- orthorhombic ordered Ba0.5Sr1.5Ir4CuSb3 (space group Fmm2): DFT-r2SCAN mean distance from Ba to its 16 nearest neighbours 3.463 Å